Calculated properties

When P63mc GaN containing 1.2×10²¹ cm⁻³ of S_N substitutional defects (2.78% of N sites) (periodic array of neutral dopants, at the undoped r2SCAN lattice, no spin-orbit coupling) is calculated with LAK on r2SCAN geometries (remark: not checked against measurements), the VBM energy of the doped crystal relative to the pristine VBM, after alignment at the host cores is -0.042 eV, the remaining spectral weight at the top of the valence band is 98 %, the S contribution to the valence band maximum is 1.3 %, the conduction-band shift ΔE_c relative to the undoped crystal, aligned at the host cores is -0.016 eV, the band-unfolding weight of the CBM state is 98 % and the proportion of the CBM wavefunction residing on S is 0.9 %.
When SnO2 (P42/mnm) with Ce on 3.12% of the Sn sites (8.6×10²⁰ cm⁻³) (periodic array of neutral dopants, at the undoped r2SCAN lattice, no spin-orbit coupling) is calculated with r2SCAN (remark: not checked against measurements), the VBM energy of the doped crystal relative to the pristine VBM, after alignment at the host cores is -0.008 eV, the remaining spectral weight at the top of the valence band is 99 %, the Ce contribution to the valence band maximum is 0.0 %, the conduction-band shift ΔE_c relative to the undoped crystal, aligned at the host cores is 0.185 eV, the band-unfolding weight of the CBM state is 92 % and the proportion of the CBM wavefunction residing on Ce is 0.3 %.